1. amorphous InGaZnO4 with a low mass density of 5.53 g cm⁻³, Ga atom (bonded to 4 O; 3.66 Å from the defect) at an O vacancy (charge +2; the missing O was bonded to 2 In and 1 Ga; nearest metals In at 2.2 Å, Ga at 2.3 Å, In at 2.4 Å, In at 3.3 Å and Ga at 3.6 Å): r2SCAN (remark: such values missed their lab check; a learned potential made the glass) ⁷¹Ga quadrupole coupling constant (C_Q) 5.1 MHz, asymmetry parameter of the nuclear quadrupole interaction 0.52